## Ne + P system (two neutral atoms in free space), lowest electronic state found, relative to the separate atoms
scalar-relativistic Hartree-Fock results
remark: not checked against measurements
V(r = 2.4 Å): 0.592 eV
V(r = 2.6 Å): 0.320 eV
V(r = 2.8 Å): 0.172 eV
V(r = 3 Å): 0.091 eV

## Ca + Pt system (two neutral atoms in free space), lowest electronic state found, relative to the separate atoms
scalar-relativistic CCSD(T) results
remark: not checked against measurements; lacks spin-orbit coupling, which matters here
V(r = 1.6 Å): 6.120 eV
V(r = 1.8 Å): 0.106 eV
V(r = 2 Å): -2.304 eV

## an isolated pair of neutral Al and Zr atoms, lowest electronic state found, relative to the separate atoms
scalar-relativistic r2SCAN results
remark: not checked against measurements
V(r = 0.5 Å): 1052.4 eV
V(r = 0.6 Å): 587.4 eV
V(r = 0.7 Å): 354.1 eV
V(r = 0.8 Å): 229.9 eV

## pair of neutral Y atoms in vacuum, lowest electronic state found, relative to the separate atoms
scalar-relativistic r2SCAN results
remark: not checked against measurements
V(r = 1.3 Å): 59.97 eV
V(r = 1.4 Å): 39.90 eV
V(r = 1.5 Å): 26.45 eV
V(r = 1.6 Å): 17.35 eV
V(r = 1.8 Å): 7.073 eV
V(r = 2 Å): 2.248 eV

## Ar + Sr system (two neutral atoms in free space), lowest electronic state found, relative to the separate atoms
scalar-relativistic Hartree-Fock results
remark: not checked against measurements
V(r = 1.2 Å): 73.51 eV
V(r = 1.3 Å): 53.37 eV
V(r = 1.4 Å): 38.73 eV
V(r = 1.5 Å): 28.27 eV
V(r = 1.6 Å): 20.64 eV
V(r = 1.8 Å): 10.93 eV

## Sc + Sr system (two neutral atoms in free space), lowest electronic state found, relative to the separate atoms
scalar-relativistic r2SCAN results
remark: not checked against measurements
V(r = 1.2 Å): 61.56 eV
V(r = 1.3 Å): 41.92 eV
V(r = 1.4 Å): 28.70 eV
V(r = 1.5 Å): 19.66 eV
V(r = 1.6 Å): 13.43 eV
V(r = 1.8 Å): 6.248 eV

## an isolated pair of neutral He and Ir atoms, lowest electronic state found, relative to the separate atoms
scalar-relativistic MP2 results
remark: not checked against measurements; lacks spin-orbit coupling, which matters here
V(r = 0.6 Å): 139.6 eV
V(r = 0.7 Å): 79.89 eV
V(r = 0.8 Å): 46.72 eV
V(r = 0.9 Å): 27.39 eV
V(r = 1 Å): 15.89 eV
V(r = 1.1 Å): 9.070 eV

## Mo + Tc system (two neutral atoms in free space), lowest electronic state found, relative to the separate atoms
scalar-relativistic LDA results
remark: not checked against measurements
V(r = 1.3 Å): 29.91 eV
V(r = 1.4 Å): 13.79 eV
V(r = 1.5 Å): 4.123 eV
V(r = 1.6 Å): -1.454 eV
V(r = 1.8 Å): -5.826 eV
V(r = 2 Å): -6.042 eV

## an isolated pair of neutral S and Cd atoms, lowest electronic state found, relative to the separate atoms
scalar-relativistic PBE0 results
remark: not checked against measurements
V(r = 2 Å): -0.521 eV
V(r = 2.2 Å): -1.079 eV

## an isolated pair of neutral Cl and Ge atoms, lowest electronic state found, relative to the separate atoms
scalar-relativistic r2SCAN results
remark: not checked against measurements
V(r = 1.8 Å): -2.452 eV
V(r = 2 Å): -3.934 eV

## an isolated pair of neutral C and I atoms, lowest electronic state found, relative to the separate atoms
scalar-relativistic CCSD(T) results
remark: not checked against measurements
V(r = 0.2 Å): 6054.1 eV
V(r = 0.25 Å): 3761.4 eV
V(r = 0.3 Å): 2477.4 eV
V(r = 0.35 Å): 1724.7 eV
V(r = 0.4 Å): 1251.5 eV
V(r = 0.45 Å): 928.9 eV

## Fe + Br system (two neutral atoms in free space), lowest electronic state found, relative to the separate atoms
scalar-relativistic MP2 results
remark: not checked against measurements
V(r = 0.9 Å): 172.2 eV
V(r = 1 Å): 103.2 eV
V(r = 1.1 Å): 64.61 eV
V(r = 1.2 Å): 40.22 eV
V(r = 1.3 Å): 24.59 eV
V(r = 1.4 Å): 14.37 eV

## an isolated pair of neutral Pt and Hg atoms, lowest electronic state found, relative to the separate atoms
scalar-relativistic r2SCAN results
remark: not checked against measurements
V(r = 0.45 Å): 8152.4 eV
V(r = 0.5 Å): 5653.7 eV
V(r = 0.6 Å): 2937.0 eV
V(r = 0.7 Å): 1644.0 eV
V(r = 0.8 Å): 960.2 eV
V(r = 0.9 Å): 580.0 eV

## Ge + Ru system (two neutral atoms in free space), lowest electronic state found, relative to the separate atoms
scalar-relativistic r2SCAN results
remark: not checked against measurements
V(r = 0.7 Å): 636.8 eV
V(r = 0.8 Å): 385.0 eV
V(r = 0.9 Å): 241.1 eV
V(r = 1 Å): 152.3 eV
V(r = 1.1 Å): 95.92 eV
V(r = 1.2 Å): 59.54 eV

## pair of neutral Ba atoms in vacuum, lowest electronic state found, relative to the separate atoms
scalar-relativistic PBE0 results
remark: not checked against measurements
V(r = 0.8 Å): 810.2 eV
V(r = 0.9 Å): 524.3 eV
V(r = 1 Å): 351.9 eV
V(r = 1.1 Å): 246.0 eV
V(r = 1.2 Å): 176.6 eV
V(r = 1.3 Å): 128.5 eV

## an isolated pair of neutral Ni and Zn atoms, lowest electronic state found, relative to the separate atoms
scalar-relativistic r2SCAN results
remark: not checked against measurements
V(r = 1.2 Å): 33.94 eV
V(r = 1.3 Å): 20.80 eV
V(r = 1.4 Å): 12.61 eV
V(r = 1.5 Å): 7.504 eV
V(r = 1.6 Å): 4.337 eV
V(r = 1.8 Å): 1.040 eV